Crystal; Symmetry; Case; Functional; Remark; Result
orthorhombic LaCrGe₂; Cmcm, #63; -; PET-OMat-S (machine-learned potential); -; lowest optical phonon at the zone centre (negative if imaginary) 46.18 cm⁻¹
monoclinic TaW₃; P2/m, #10; -; EAM (force field); -; lowest optical phonon at the zone centre (negative if imaginary) 105.4 cm⁻¹
MoO3; Pm-3m; on the lattice of ReO3; PET-OMAD-S (machine-learned potential); -; lowest optical phonon at the zone centre (negative if imaginary) -242.5 cm⁻¹
tetragonal NaScO₂; I4₁/amd, #141; -; GGA-PBEsol; -; "lowest optical phonon at the zone centre (negative if imaginary) 119.5 cm⁻¹; mean electronic relative permittivity 4.218; long-wavelength refractive index (mean over directions) 2.054; birefringence (extraordinary less ordinary index) 0.013"
tetragonal CoCu; P4/nmm, #129; -; GGA-PBEsol; -; lowest optical phonon at the zone centre (negative if imaginary) 142.3 cm⁻¹
trigonal Al₃PAsSb; P3m1, #156; +1% uniaxial strain along [11-20]; GGA-PBE; -; lowest optical phonon at the zone centre (negative if imaginary) 54.49 cm⁻¹
wurtzite InN; P63mc; +2.4% biaxial strain in the (0001) plane, other dimensions held; PET-OMat-S (machine-learned potential); -; lowest optical phonon at the zone centre (negative if imaginary) 92.43 cm⁻¹
orthorhombic TiVGe₂; Pmm2, #25; -; SevenNet-0 (machine-learned potential); doubtful: it relaxed to a cell whose proportions differ from the given one's by over 8%; lowest optical phonon at the zone centre (negative if imaginary) 62.29 cm⁻¹
cubic Au₂PdAg; F4̄3m, #216; -; GGA-PBE; -; lowest optical phonon at the zone centre (negative if imaginary) 96.06 cm⁻¹
Heusler Rh2CuSn; Fm-3m; +2.4% biaxial strain in the (001) plane; MACE-MPA-0 (machine-learned potential); -; lowest optical phonon at the zone centre (negative if imaginary) 147.0 cm⁻¹
cubic cadmium sulphide; F4̄3m, #216; -1.5% biaxial strain in the (110) plane, other dimensions held; GGA-PBEsol; -; lowest optical phonon at the zone centre (negative if imaginary) 246.4 cm⁻¹
InGa2AlSb4; Cm; -; PET-OMat-S (machine-learned potential); -; lowest optical phonon at the zone centre (negative if imaginary) 35.00 cm⁻¹
monoclinic ordered In₀.₅Ga₀.₅P₀.₆₂₅As₀.₃₇₅; Cm, #8; -; SevenNet-l3i5 (machine-learned potential); -; lowest optical phonon at the zone centre (negative if imaginary) 65.68 cm⁻¹
wurtzite gallium(III) arsenide; P6₃mc, #186; -2.4% biaxial strain in the (0001) plane; DFT-LDA; -; lowest optical phonon at the zone centre (negative if imaginary) 52.84 cm⁻¹
orthorhombic HfSnO₄; Cmmm, #65; on the lattice of HfGeO4; PET-OMAD-S (machine-learned potential); -; lowest optical phonon at the zone centre (negative if imaginary) -162.1 cm⁻¹
rhombohedral YAl₃O₆; R3, #146; -; SevenNet-l3i5+D3(BJ) (machine-learned potential); -; lowest optical phonon at the zone centre (negative if imaginary) 171.6 cm⁻¹
rhombohedral ordered Sc₀.₅Ga₀.₅N; R3̄m, #166; -; GGA-PBEsol; -; lowest optical phonon at the zone centre (negative if imaginary) 135.5 cm⁻¹
tetragonal ordered InAs₀.₅P₀.₅; P4̄m2, #115; -1% uniaxial strain along [001]; PET-OMAD-S (machine-learned potential); -; lowest optical phonon at the zone centre (negative if imaginary) 57.79 cm⁻¹
monoclinic AsPS₃; C2/m, #12; -; PBE+D3(BJ); -; lowest optical phonon at the zone centre (negative if imaginary) -51.29 cm⁻¹
tetragonal indium; I4₁/amd, #141; -; PET-OMat-S (machine-learned potential); -; lowest optical phonon at the zone centre (negative if imaginary) -29.95 cm⁻¹
CdZnO2; R3m; +1% biaxial strain in the (11-20) plane; PBE+D4; -; lowest optical phonon at the zone centre (negative if imaginary) 56.98 cm⁻¹
cubic BYNO; Fm3̄m, #225; +1% biaxial strain in the (111) plane, other dimensions held; r2SCAN meta-GGA; -; lowest optical phonon at the zone centre (negative if imaginary) -71.11 cm⁻¹
O3-NaVS₂; -; on the lattice of NaCrS2; GGA-PBEsol; -; lowest optical phonon at the zone centre (negative if imaginary) 153.3 cm⁻¹
trigonal In₂AlSb₂As; P3m1, #156; +2.4% biaxial strain in the (0001) plane; PET-MAD-S 1.6 (machine-learned potential); -; lowest optical phonon at the zone centre (negative if imaginary) 33.60 cm⁻¹